Calculated properties

Co1 Ru2 V1 in P4/mmm, no. 123 was studied in r²SCAN, where its N(E$_F$) equals 0.92 per eV per atom.